Within PBEsol ΔSCF on r2SCAN+rVV10 geometries, a Cl atom (in Cl5W; bonded to W; Cl-W 2.31 Å) of reacted WCl6 (split into Cl5W (on O and Zr) and Cl (on Zr)) on clean m-ZrO₂(1̄11) (surface coverage 0.75 nm⁻²) (remark: its lab check passed, but had no case like this; other products may be lower; less sure, as electrons probably drifted into a level that the hole pulls down) is found to have an E_B(Cl 2p3/2) (adsorbate-free surface E_vac = 0, calibrated to one experimental line) of 204.22 eV.

A Cl atom (bonded to Si; accepting an H bond from O) of intact adsorbed SiH2Cl2 on hydroxylated (001) face of anatase-phase TiO₂ bearing 4.7 terminal OH groups per square nanometer (surface coverage 0.78 nm⁻²) was studied in HSE06 ΔSCF on r2SCAN+rVV10 geometries (remark: its lab check passed, but had no case like this; the real surface's full reconstruction is left out; partly dissociated, with a bond stretched by over 18%), where its E_B(Cl 2p3/2) (adsorbate-free surface E_vac = 0, calibrated to one experimental line) equals 205.42 eV.

Within RPBE ΔSCF on r2SCAN+rVV10 geometries, a Cl atom (bonded to 3 Ta of the surface; one of 3 alike) of reacted MoCl5 (split into Cl2Mo (on Ta) and 3 × Cl (on Ta)) on bare θ-TaN(0001), ending in Ta (coverage 1.12 per nm²) (remark: its lab check passed, but had no case like this; the surface is metastable, as it has a lower form; other products may be lower) is found to have an E_B(Cl 2p3/2) (E_F = 0, calibrated to one experimental line) of 200.19 eV.

A Cl atom (in Cl3Ti; bonded to Ti, and to 2 Hf of the surface) of the adsorbed product of the step TiCl3* → TiCl2* + Cl* (earlier: TiCl4 dissociates at its bond to Cl) on clean m-HfO₂(1̄11) (surface coverage 0.76 nm⁻²) was studied in r2SCAN ΔSCF on r2SCAN+rVV10 geometries (remark: its lab check passed, but had no case like this; the product may have lower forms), where its E_B(Cl 2p3/2) (adsorbate-free surface E_vac = 0, calibrated to one experimental line) equals 203.78 eV.

A Cl atom (bonded to 4 Ta of the surface) of reacted WCl5 (split into ClW (on Ta) and 4 × Cl (on Ta)) on bare Ta(110) (coverage 0.81 per nm²) was studied in RPBE ΔSCF on r2SCAN+rVV10 geometries (remark: its lab check passed, but had no case like this; other products may be lower), where its E_B(Cl 2p3/2) (E_F = 0, calibrated to one experimental line) equals 199.91 eV.

A Cl atom (in AlCl2; bonded to Al, and to Ga of the surface) of reacted AlCl3 (split into AlCl2 (on Ga and O) and Cl (on Ga)) on adsorbate-free β-Ga₂O₃(010) (surface coverage 0.73 nm⁻²) was studied in r2SCAN ΔSCF on r2SCAN+rVV10 geometries (remark: its lab check passed, but had no case like this; the surface is metastable, as it has a lower form; other products may be lower), where its E_B(Cl 2p3/2) (adsorbate-free surface E_vac = 0, calibrated to one experimental line) equals 205.97 eV.

A Cl atom (bonded to Si; Cl-Si 2.13 Å) of intact adsorbed SiCl4 on Si(100)-(2×1), with one NH2 and one H on each dimer, and every NH2 on the same side of the row (coverage 0.85 per nm²) was studied in PBEsol ΔSCF on r2SCAN+rVV10 geometries (remark: its lab check passed, but had no case like this), where its E_B(Cl 2p3/2) (adsorbate-free surface E_vac = 0, calibrated to one experimental line) equals 203.16 eV.

Within PBEsol ΔSCF on r2SCAN+rVV10 geometries, a Cl atom (in Cl3W; bonded to W, and to Ir of the surface; one of 2 alike) of the adsorbed product of the step WCl4* → WCl3* + Cl* (earlier: WCl5 dissociates at its bond to Cl) on pristine Ir(111) (surface coverage 0.98 nm⁻²) (remark: its lab check passed, but had no case like this; the product may have lower forms) is found to have an E_B(Cl 2p3/2) (E_F = 0, calibrated to one experimental line) of 198.85 eV.

A Cl atom (in ClH2Si; bonded to Si) of reacted SiH2Cl2 (split into ClH2Si (on N) and Cl (on Si)) on adsorbate-free β-Si₃N₄(101̄0) (surface coverage 0.76 nm⁻²) was studied in HSE06 ΔSCF on r2SCAN+rVV10 geometries (remark: its lab check passed, but had no case like this; other products may be lower), where its E_B(Cl 2p3/2) (adsorbate-free surface E_vac = 0, calibrated to one experimental line) equals 205.41 eV.

A Cl atom (bonded to 3 Pd of the surface) of the adsorbed product of the step WCl5 → WCl4* + Cl* on bare Pd(111) (coverage 0.95 per nm²) was studied in PBEsol ΔSCF on r2SCAN+rVV10 geometries (remark: its lab check passed, but had no case like this; the product may have lower forms), where its E_B(Cl 2p3/2) (E_F = 0, calibrated to one experimental line) equals 198.11 eV.

Within HSE06 ΔSCF on r2SCAN+rVV10 geometries, a Cl atom (bonded to W; one of 3 alike) of intact adsorbed WCl5 on (101) surface of α-cristobalite SiO₂ with a single-silanol density of 4.9 nm⁻² (surface coverage 0.61 nm⁻²) (remark: its lab check passed, but had no case like this; less sure, as electrons probably drifted into a level that the hole pulls down) is found to have an E_B(Cl 2p3/2) (adsorbate-free surface E_vac = 0, calibrated to one experimental line) of 204.63 eV.

A Cl atom (bonded to 2 F, and to O of the surface) of intact adsorbed ClF3 on (0001) face of wurtzite-structure ZnO after hydroxylation, carrying 5.6 OH bridges per nm² (surface coverage 0.92 nm⁻²) was studied in PBEsol ΔSCF on r2SCAN+rVV10 geometries (remark: its lab check passed, but had no case like this; the slab has an unscreened polarization field; partly dissociated, with a bond stretched by over 18%; the slab's own field lowers the top's lines by roughly 0.2 eV against the substrate's; at best metastable, as a reacted form is lower; a bond of the surface opens; less sure, as electrons probably drifted into a level that the hole pulls down), where its E_B(Cl 2p3/2) (adsorbate-free surface E_vac = 0, calibrated to one experimental line) equals 206.34 eV.

A surface Cl atom (bonded to Ga of the adsorbate; 0.7 Å below the adsorbate-free surface's top heavy atom) beside reacted GaMe3 (split into C2H6ClGa (with Cl from the slab, on Cl) and CH3 (on Ge)) on chlorine-passivated Si₀.₅Ge₀.₅(100)-2×1 surface (one Cl on each dimer atom) (surface coverage 0.82 nm⁻²) was studied in HSE06 ΔSCF on r2SCAN+rVV10 geometries (remark: its lab check passed, but had no case like this; one random arrangement of the alloy; other products may be lower), where its E_B(Cl 2p3/2) (adsorbate-free surface E_vac = 0, calibrated to one experimental line) equals 203.82 eV.

An added Cl atom (bonded to 2 Zn at 2.28 to 2.51 Å with an angle of 106°; 3.7 Å into the amorphous InGaZnO4 from the interface) at an O vacancy with added 2 Cl (charge 0; 1.9 Å into the amorphous InGaZnO4 from the interface) in a stack of a-SiO₂ on a-InGaZnO₄ (model 2) was studied in HSE06 ΔSCF (remark: atoms' shifts narrowly missed their lab check; one small model of the interface; includes a wider rearrangement of the stack), where its XPS binding energy of Cl 2p3/2 from the valence-band edge of amorphous InGaZnO₄, with single-line calibration to experiment equals 195.99 eV.

A Cl atom (bonded to 3 Co of the surface; one of 3 alike) of the adsorbed product of the step MoCl3* → MoCl2* + Cl* (earlier: MoCl5 dissociates at its bond to Cl, then the fragment gives Cl to the face) on pristine Co(0001) (surface coverage 1.19 nm⁻²) was studied in PBEsol ΔSCF on r2SCAN+rVV10 geometries (remark: its lab check passed, but had no case like this; the product may have lower forms), where its E_B(Cl 2p3/2) (E_F = 0, calibrated to one experimental line) equals 198.64 eV.

Within PBEsol ΔSCF on r2SCAN+rVV10 geometries, a Cl atom (bonded to 3 W of the surface) of reacted HfCl4 (split into Cl3Hf (on O and W) and Cl (on W)) on W(110) surface with a 1/2 ML (2×1) oxygen overlayer in threefold sites (surface coverage 0.88 nm⁻²) (remark: its lab check passed, but had no case like this; other products may be lower) is found to have an E_B(Cl 2p3/2) (E_F = 0, calibrated to one experimental line) of 199.35 eV.